K1 Rb1 S5 in Cm / DFT-LDA (remark: doubtful: it includes the strain energy of another functional's geometry) / E_f: -0.69 eV/atom
Au5 In1 in P-62m / OFR2 / E_f: -0.10 eV/atom
Cd5Mg2Se7 in R3m / DFT (PBEsol) / E_f: -0.74 eV/atom
ordered Hf0.75Ti0.25RhGe in Pm / DFT (PBEsol) / E_f: -0.90 eV/atom